tungsten disulfide, two-dimensional (2D) nanosheet by DFT (LDA) -> E_form -1.0 eV atom⁻¹
PdRuCo8 (space group #10), superlattice period 1 + 1 by MACE-MPA-0 (machine-learned potential) -> E_form 0.1 eV atom⁻¹